Calculated properties

## Ba3Au on amorphous Al2O3
r²SCAN results
remark: a learned potential made the glass
work function of the metal surface exposed by separating the interface: 2.29 eV

## tetragonal Zr$_3$GeO$_8$(001)/monoclinic TaON(100) heterostructure
r²SCAN+rVV10 with HSE06 band edges results
band offset VBM(Zr$_3$GeO$_8$) − VBM(TaON): -1.66 eV
band offset CBM(Zr$_3$GeO$_8$) − CBM(TaON): 0.979 eV

## 1T-PtTe$_2$(0001) on monoclinic SrSiO$_3$(11-1), lattice match 3
r²SCAN+rVV10 with HSE06 band edges results
remark: this method failed a lab check: a barrier's change between two metals on one substrate
n-type Schottky barrier height: 2.68 eV
p-type Schottky barrier height: 3.78 eV

## fcc Pt(110) deposited on monoclinic Ti$_8$Se$_3$(001)
r²SCAN+rVV10 results
interfacial work of separation: 4.78 J/m^2
shortest nearest-neighbor distance across the interface: 2.36 Å
work function of Pt minus that of Ti$_8$Se$_3$: 1.70 eV